Simulation summary

[r2SCAN meta-GGA] InGaZnO₄ in a low-density amorphous state at 5.53 g/cm³, Ga atom (neighbours O at 1.90, 1.93, 1.93 and 1.98 Å; H at 1.68 Å; nearest metal Zn at 3.03 Å; 1.68 Å from the defect) at an O vacancy holding one H (charge -1; as H on metal; the missing O was bonded to 2 In and 1 Ga; nearest metals In at 1.4 Å, In at 2.1 Å, Ga at 2.7 Å, Ga at 3.2 Å and Zn at 3.2 Å) (remark: not checked against measurements; a learned potential made the glass; it may ionize in a larger cell; metals trap two of the electrons, and in HSE06 such forms are almost never as stable as charge +1; without the cell's charged background, about 0.2 eV higher per unit of positive charge; with the core hole its sign may differ): initial-state Ga 1s binding energy relative to the average for gallium in the defect-free film = -0.19 eV, initial-state contribution to the Ga 1s binding energy shift, referenced to the same atom with no defect present = -0.16 eV